DFT results

rev-vdW-DF2 run on SiHMe3 adsorbed on bare TiN(111), ending in Ti, coverage 1.08 per nm², intact (remark: at best metastable, as a reacted form is lower in r2SCAN+rVV10) finished: shortest H_ads–Ti_surf bond distance = 2.05 angstrom
rev-vdW-DF2 run on atomic H adsorbed on Si/Ti-terminated C54-TiSi2(131) (axes a < b < c) finished: smallest bond length between H of the adsorbate and Ti of the surface = 1.89 angstrom